monoclinic HfO2 (P21/c), Sr on Hf's site next to Ta on Hf's site, in its lowest form at each charge / DD-r2SCAN (remark: the supercell may bias an open shell's anisotropy; not checked against measurements) / P_min (q = 0), lowest principal value of the elastic dipole tensor P_ij (P > 0 for expansion): 8.2 eV / middle principal value of the elastic dipole tensor P_ij at q = 0 (positive = expands the crystal): 11.1 eV / maximum eigenvalue of the elastic dipole tensor P_ij for q = 0 (positive = expansive): 20.3 eV
hafnon (hafnium(IV) silicate), phosphorus–boron complex (P_Si–B_Si), lowest formation energy configuration for each q / DD-r2SCAN (remark: not checked against measurements) / P_min (q = 0), lowest principal value of the elastic dipole tensor P_ij (P > 0 for expansion): -21.1 eV / middle principal value of the elastic dipole tensor P_ij at q = 0 (positive = expands the crystal): -11.1 eV / maximum eigenvalue of the elastic dipole tensor P_ij for q = 0 (positive = expansive): -10.8 eV
HfZrO4 (Pc), Y on Hf's site next to Y on Zr's site, an ordered alloy, in its lowest form at each charge / DD-r2SCAN (remark: the pair may not be bound; not checked against measurements) / minimum principal component of the elastic dipole tensor, charge state -2, Fermi level at the valence band maximum (positive for expansion): 14.2 eV / P_2 (principal elastic dipole components ordered P_1 ≤ P_2 ≤ P_3, positive = expansive), q = -2, E_F = E_VBM: 21.0 eV / elastic dipole tensor, max. principal value (q = -2, E_F at VBM, > 0 for expansion): 28.2 eV
cubic scandium(III) oxide, zirconium–fluorine complex (Zr_Sc–F_O), lowest formation energy configuration for each q / r²SCAN (remark: the supercell may bias an open shell's anisotropy; not checked against measurements) / minimum principal component of the elastic dipole tensor, charge state +1, Fermi level at the valence band maximum (positive for expansion): 4.9 eV / P_2 (principal elastic dipole components ordered P_1 ≤ P_2 ≤ P_3, positive = expansive), q = +1, E_F = E_VBM: 5.6 eV / elastic dipole tensor, max. principal value (q = +1, E_F at VBM, > 0 for expansion): 7.4 eV
A-lanthanum(III) oxide, oxygen–hafnium complex (O_i–Hf_La), lowest formation energy configuration for each q / HSEsol (remark: not checked against measurements) / minimum principal component of the elastic dipole tensor, charge state -1, Fermi level at the valence band maximum (positive for expansion): 0.1 eV / P_2 (principal elastic dipole components ordered P_1 ≤ P_2 ≤ P_3, positive = expansive), q = -1, E_F = E_VBM: 0.1 eV / elastic dipole tensor, max. principal value (q = -1, E_F at VBM, > 0 for expansion): 8.5 eV
wurtzite zinc monoxide, vacancy–gallium complex (V_Zn–Ga_Zn), lowest formation energy configuration for each q / DD-r2SCAN (remark: not checked against measurements) / P_min (q = 0), lowest principal value of the elastic dipole tensor P_ij (P > 0 for expansion): 0.7 eV / middle principal value of the elastic dipole tensor P_ij at q = 0 (positive = expands the crystal): 1.3 eV / maximum eigenvalue of the elastic dipole tensor P_ij for q = 0 (positive = expansive): 1.9 eV
elemental tantalum (#229), titanium-vacancy complex (V_Ta–Ti_Ta), minimum-energy geometry along the jump path / GGA-PBEsol (remark: a rival form or path lies close; this method missed its lab check) / P_min, lowest principal value of the elastic dipole tensor P_ij (P > 0 for expansion): -12.1 eV / P_2, elastic dipole tensor eigenvalue with P_1 ≤ P_2 ≤ P_3 (positive for expansion): -10.9 eV / largest principal value of the elastic dipole tensor (positive for lattice expansion): -10.9 eV
diamond cubic elemental silicon, indium–bismuth complex (In_Si–Bi_Si), lowest formation energy configuration for each q / DD-r2SCAN / P_min (q = 0), lowest principal value of the elastic dipole tensor P_ij (P > 0 for expansion): 15.0 eV / middle principal value of the elastic dipole tensor P_ij at q = 0 (positive = expands the crystal): 16.5 eV / maximum eigenvalue of the elastic dipole tensor P_ij for q = 0 (positive = expansive): 16.5 eV
rhombohedral lanthanum aluminum oxide, hydrogen–hafnium complex (H_i–Hf_Al), lowest formation energy configuration for each q / HSE (remark: rough, as the host's stress is far from linear; not checked against measurements) / P_min (q = 0), lowest principal value of the elastic dipole tensor P_ij (P > 0 for expansion): 13.2 eV / middle principal value of the elastic dipole tensor P_ij at q = 0 (positive = expands the crystal): 25.5 eV / maximum eigenvalue of the elastic dipole tensor P_ij for q = 0 (positive = expansive): 37.6 eV
C (Fd-3m), Be on C's site next to O on C's site, in its lowest form at each charge / DD-r2SCAN / P_min (q = 0), lowest principal value of the elastic dipole tensor P_ij (P > 0 for expansion): 7.4 eV / middle principal value of the elastic dipole tensor P_ij at q = 0 (positive = expands the crystal): 14.3 eV / maximum eigenvalue of the elastic dipole tensor P_ij for q = 0 (positive = expansive): 14.3 eV
alpha-quartz silicon(IV) oxide, sulfur–sulfur complex (S_O–S_O), lowest formation energy configuration for each q / HSE (remark: depends on the cell's size; not checked against measurements) / minimum principal component of the elastic dipole tensor, charge state +2, Fermi level at the valence band maximum (positive for expansion): -6.6 eV / P_2 (principal elastic dipole components ordered P_1 ≤ P_2 ≤ P_3, positive = expansive), q = +2, E_F = E_VBM: 1.5 eV / elastic dipole tensor, max. principal value (q = +2, E_F at VBM, > 0 for expansion): 11.4 eV
β-gallia, lithium–zinc complex (Li_i–Zn_Ga), lowest formation energy configuration for each q / HSE (remark: the supercell may bias an open shell's anisotropy; not checked against measurements) / minimum principal component of the elastic dipole tensor, charge state +2, Fermi level at the valence band maximum (positive for expansion): 9.1 eV / P_2 (principal elastic dipole components ordered P_1 ≤ P_2 ≤ P_3, positive = expansive), q = +2, E_F = E_VBM: 9.2 eV / elastic dipole tensor, max. principal value (q = +2, E_F at VBM, > 0 for expansion): 21.5 eV
wurtzite aluminium nitride (#186), titanium–silicon complex (Ti_Al–Si_Al), lowest formation energy configuration for each q / HSE (remark: not checked against measurements) / minimum principal component of the elastic dipole tensor, charge state -1, Fermi level at the valence band maximum (positive for expansion): -2.6 eV / P_2 (principal elastic dipole components ordered P_1 ≤ P_2 ≤ P_3, positive = expansive), q = -1, E_F = E_VBM: 11.5 eV / elastic dipole tensor, max. principal value (q = -1, E_F at VBM, > 0 for expansion): 14.4 eV
cubic yttrium(III) oxide (#206), nitrogen–germanium complex (N_O–Ge_Y), lowest formation energy configuration for each q / HSE (remark: not checked against measurements) / P_min (q = 0), lowest principal value of the elastic dipole tensor P_ij (P > 0 for expansion): -10.4 eV / middle principal value of the elastic dipole tensor P_ij at q = 0 (positive = expands the crystal): -9.6 eV / maximum eigenvalue of the elastic dipole tensor P_ij for q = 0 (positive = expansive): -5.4 eV
hexagonal gallium mononitride, tin–cadmium complex (Sn_Ga–Cd_Ga), lowest formation energy configuration for each q / HSEsol (remark: not checked against measurements) / P_min (q = 0), lowest principal value of the elastic dipole tensor P_ij (P > 0 for expansion): 17.7 eV / middle principal value of the elastic dipole tensor P_ij at q = 0 (positive = expands the crystal): 18.9 eV / maximum eigenvalue of the elastic dipole tensor P_ij for q = 0 (positive = expansive): 19.1 eV
cubic BAs (F-43m), interstitial Co, in the lowest form on its migration path / DD-r2SCAN (remark: not checked against measurements) / P_min (q = 0), lowest principal value of the elastic dipole tensor P_ij (P > 0 for expansion): 6.4 eV / middle principal value of the elastic dipole tensor P_ij at q = 0 (positive = expands the crystal): 7.5 eV / maximum eigenvalue of the elastic dipole tensor P_ij for q = 0 (positive = expansive): 7.5 eV
c-boron nitride, silicon–carbon complex (Si_B–C_N), lowest formation energy configuration for each q / r²SCAN (remark: not checked against measurements) / P_min (q = 0), lowest principal value of the elastic dipole tensor P_ij (P > 0 for expansion): 20.6 eV / middle principal value of the elastic dipole tensor P_ij at q = 0 (positive = expands the crystal): 20.6 eV / maximum eigenvalue of the elastic dipole tensor P_ij for q = 0 (positive = expansive): 21.5 eV
diamond-cubic germanium, phosphorus–bismuth complex (P_Ge–Bi_Ge), lowest formation energy configuration for each q / HSE / P_min (q = 0), lowest principal value of the elastic dipole tensor P_ij (P > 0 for expansion): 2.6 eV / middle principal value of the elastic dipole tensor P_ij at q = 0 (positive = expands the crystal): 2.6 eV / maximum eigenvalue of the elastic dipole tensor P_ij for q = 0 (positive = expansive): 9.8 eV
wurtzite beryllium monoxide (#186), vacancy–boron complex (V_Be–B_Be), lowest formation energy configuration for each q / r²SCAN (remark: not checked against measurements) / minimum principal component of the elastic dipole tensor, charge state -1, Fermi level at the valence band maximum (positive for expansion): -3.2 eV / P_2 (principal elastic dipole components ordered P_1 ≤ P_2 ≤ P_3, positive = expansive), q = -1, E_F = E_VBM: 3.0 eV / elastic dipole tensor, max. principal value (q = -1, E_F at VBM, > 0 for expansion): 3.2 eV
4H-carborundum, magnesium–aluminum complex (Mg_Si–Al_Si), lowest formation energy configuration for each q / r²SCAN (remark: the spin is unsure; not checked against measurements) / minimum principal component of the elastic dipole tensor, charge state -1, Fermi level at the valence band maximum (positive for expansion): 12.3 eV / P_2 (principal elastic dipole components ordered P_1 ≤ P_2 ≤ P_3, positive = expansive), q = -1, E_F = E_VBM: 15.9 eV / elastic dipole tensor, max. principal value (q = -1, E_F at VBM, > 0 for expansion): 18.9 eV
corundum (aluminium oxide), silicon–magnesium complex (Si_Al–Mg_Al), lowest formation energy configuration for each q / r²SCAN (remark: the pair may not be bound; not checked against measurements) / minimum principal component of the elastic dipole tensor, charge state -2, Fermi level at the valence band maximum (positive for expansion): 7.0 eV / P_2 (principal elastic dipole components ordered P_1 ≤ P_2 ≤ P_3, positive = expansive), q = -2, E_F = E_VBM: 29.2 eV / elastic dipole tensor, max. principal value (q = -2, E_F at VBM, > 0 for expansion): 31.6 eV
monoclinic ZrO2 (P21/c), Mg on Zr's site next to Ta on Zr's site, in its lowest form at each charge / r²SCAN (remark: not checked against measurements) / minimum principal component of the elastic dipole tensor, charge state -1, Fermi level at the valence band maximum (positive for expansion): -9.7 eV / P_2 (principal elastic dipole components ordered P_1 ≤ P_2 ≤ P_3, positive = expansive), q = -1, E_F = E_VBM: -3.7 eV / elastic dipole tensor, max. principal value (q = -1, E_F at VBM, > 0 for expansion): -2.5 eV
bixbyite In2O3 (Ia-3), Hf on In's site next to interstitial F, in its lowest form at each charge / HSE (remark: not checked against measurements) / P_min (q = 0), lowest principal value of the elastic dipole tensor P_ij (P > 0 for expansion): 2.0 eV / middle principal value of the elastic dipole tensor P_ij at q = 0 (positive = expands the crystal): 6.7 eV / maximum eigenvalue of the elastic dipole tensor P_ij for q = 0 (positive = expansive): 7.1 eV
zinc-blende gallium monoarsenide, nitrogen–gallium complex (N_As–Ga_As), lowest formation energy configuration for each q / r²SCAN (remark: the spin is unsure) / P_min (q = 0), lowest principal value of the elastic dipole tensor P_ij (P > 0 for expansion): -13.2 eV / middle principal value of the elastic dipole tensor P_ij at q = 0 (positive = expands the crystal): -12.2 eV / maximum eigenvalue of the elastic dipole tensor P_ij for q = 0 (positive = expansive): -8.4 eV
wolfram (#229), manganese-vacancy complex (V_W–Mn_W), minimum-energy geometry along the jump path / GGA-PBEsol (remark: this method missed its lab check) / P_min, lowest principal value of the elastic dipole tensor P_ij (P > 0 for expansion): -19.2 eV / P_2, elastic dipole tensor eigenvalue with P_1 ≤ P_2 ≤ P_3 (positive for expansion): -19.2 eV / largest principal value of the elastic dipole tensor (positive for lattice expansion): -18.0 eV
quartz-type germanium oxide, sulfur interstitial (S_i), minimum-energy geometry along the jump path / r²SCAN (remark: a rival form or path lies close; not checked against measurements) / minimum principal component of the elastic dipole tensor, charge state +2, Fermi level at the valence band maximum (positive for expansion): 0.9 eV / P_2 (principal elastic dipole components ordered P_1 ≤ P_2 ≤ P_3, positive = expansive), q = +2, E_F = E_VBM: 3.7 eV / elastic dipole tensor, max. principal value (q = +2, E_F at VBM, > 0 for expansion): 12.8 eV
zinc-blende InP (F-43m), interstitial C, in the lowest form on its migration path / r²SCAN (remark: this method missed its lab check) / P_min (q = 0), lowest principal value of the elastic dipole tensor P_ij (P > 0 for expansion): 2.3 eV / middle principal value of the elastic dipole tensor P_ij at q = 0 (positive = expands the crystal): 7.3 eV / maximum eigenvalue of the elastic dipole tensor P_ij for q = 0 (positive = expansive): 10.6 eV
MgO (Fm-3m), F on O's site next to Ga on Mg's site, in its lowest form at each charge / r²SCAN (remark: the pair may not be bound; not checked against measurements) / minimum principal component of the elastic dipole tensor, charge state +2, Fermi level at the valence band maximum (positive for expansion): 3.3 eV / P_2 (principal elastic dipole components ordered P_1 ≤ P_2 ≤ P_3, positive = expansive), q = +2, E_F = E_VBM: 3.3 eV / elastic dipole tensor, max. principal value (q = +2, E_F at VBM, > 0 for expansion): 5.8 eV
Cu2O (Pn-3m), interstitial S, in the lowest form on its migration path / DD-r2SCAN (remark: a rival form or path lies close; the supercell may bias an open shell's anisotropy; depends on the cell's size; not checked against measurements) / P_min (q = 0), lowest principal value of the elastic dipole tensor P_ij (P > 0 for expansion): 13.8 eV / middle principal value of the elastic dipole tensor P_ij at q = 0 (positive = expands the crystal): 15.6 eV / maximum eigenvalue of the elastic dipole tensor P_ij for q = 0 (positive = expansive): 17.0 eV
rutile SnO2 (P42/mnm), Bi on Sn's site, in its lowest form at each charge / DD-r2SCAN (remark: not checked against measurements) / minimum principal component of the elastic dipole tensor, charge state +1, Fermi level at the valence band maximum (positive for expansion): 1.3 eV / P_2 (principal elastic dipole components ordered P_1 ≤ P_2 ≤ P_3, positive = expansive), q = +1, E_F = E_VBM: 4.9 eV / elastic dipole tensor, max. principal value (q = +1, E_F at VBM, > 0 for expansion): 5.9 eV
beta-trisilicon tetranitride, titanium–silicon complex (Ti_Si–Si_N), lowest formation energy configuration for each q / r²SCAN (remark: not checked against measurements) / minimum principal component of the elastic dipole tensor, charge state +1, Fermi level at the valence band maximum (positive for expansion): 16.5 eV / P_2 (principal elastic dipole components ordered P_1 ≤ P_2 ≤ P_3, positive = expansive), q = +1, E_F = E_VBM: 24.8 eV / elastic dipole tensor, max. principal value (q = +1, E_F at VBM, > 0 for expansion): 44.0 eV
CuAu-I ordered InGaAs2 (P-4m2), Sc on Ga's site, an ordered alloy, in its lowest form at each charge / r²SCAN (remark: not checked against measurements) / P_min (q = 0), lowest principal value of the elastic dipole tensor P_ij (P > 0 for expansion): 3.2 eV / middle principal value of the elastic dipole tensor P_ij at q = 0 (positive = expands the crystal): 5.2 eV / maximum eigenvalue of the elastic dipole tensor P_ij for q = 0 (positive = expansive): 5.2 eV